DFT results

A sheet of ZrMoSe4 (+0.5% uniaxial strain in its plane, at right angles to a shortest lattice vector) was studied in GGA-PBEsol (remark: doubtful: the cell may not be fully relaxed), where its a equals 3.424 Å, its mean distance to the closest neighbouring atom equals 2.569 Å, its vertical distance between the top and bottom atoms equals 3.467 Å, its shortest bond length from Zr to its first coordination sphere equals 2.636 Å, its maximum distance from Zr to its first-shell neighbors equals 2.723 Å and its resulting in-plane strain in the transverse direction equals -0.101 %.